Computed values

| formula | space group | case | theory | remark | isotropic ¹⁸³W hyperfine coupling a [MHz] |
|---|---|---|---|---|---|
| InGaZnO4 | P2/m | W on In's site next to a vacancy of In, Ga and Zn ordered in rows, charge +1, spin 1/2, on the In site with 6 O at a mean 2.19 Å and the In site with 6 O at a mean 2.19 Å, about C1 symmetry, nucleus: W with 6 O at 1.80 to 2.17 Å, part of the defect, 5.23 Å from the atom with the most spin | DD-PBE0 on HSE06 geometries | transition-metal guests' couplings missed their lab check; the PAW potential made test molecules' isotropic parts too large; the isotropic part lacks core polarization | -0.03 |